vdW-DF run on Cs2PoI6 (I4/m, #87) finished: ΔEf = -1.3 eV atom⁻¹
PET-OMat-S+D3(BJ) (machine-learned potential) run on CdIn2GeSb2As2 (Fmm2, #42) finished: ΔEf = 0.0 eV atom⁻¹
PBEsol run on half-Heusler YNiSb finished: ΔEf = -1.0 eV atom⁻¹
PBEsol run on ZnAu2Al (P63/mmc, #194) finished: ΔEf = -0.3 eV atom⁻¹